Simulation summary

At the LAK ΔSCF on r2SCAN geometries level, a Ru atom (bonded to 9 Ru at 2.56 to 2.78 Å; in the electrode's outer plane) in a stack of amorphous HfO₂ sandwiched between two Ru(0001) electrodes (remark: atoms' shifts narrowly missed their lab check; one small model of the interface; the stack has a lower, rebuilt form) shows a Ru 3d core-level shift relative to the free RuO₄ molecule (solid BE from E_F, molecular BE from E_vac) of -15.68 eV and a ΔE_B(Ru 3d) relative to the mean line inside the electrode of -0.44 eV.